Simulation summary

Calculations on B at the Ga position adjacent to Mg at the Ga position (BGa–MgGa) in GaN (charge 0, spin 1/2, about C1 symmetry, nucleus: Ga with 4 N at 1.88 to 1.95 Å, 1.94 Å from the atom with the most spin) with HSE06 hybrid DFT yield a ⁶⁹Ga nuclear quadrupole coupling eQV_zz/h of -19.5 MHz, a ηQ of 0.84, a net unpaired spin inside the atomic Voronoi polyhedron of -0.005 electrons, a PAW-sphere s spin population of the atom of -0.005 electrons, a local p-channel spin population (PAW-sphere projection) of -0.011 electrons and an integrated d spin density inside the atomic PAW sphere of 0.009 electrons.